The (001) surface plane of CuTa2O6 (copper(II) tantalate) (P-1) (17.8 Å slab) was studied in r2SCAN+D3(BJ)-ATM (remark: not the ground state), where its E_vac − E_CBM equals 3.93 eV. Within HLE16, a (100)-oriented GaAl2P2Sb surface (I-4m2) (6.0 Å slab) is found to have an E_vac − E_CBM of 5.65 eV. Within PBEsol, the (001) surface of BaMgS2 (Pnma) (13.8 Å film) is found to have an E_vac − E_CBM of 3.52 eV. a (100)-oriented ordered AlAs0.6Sb0.4 surface (Imm2) (8.3 Å slab) was studied in PBEsol+D3, where its E_vac − E_CBM equals 4.19 eV.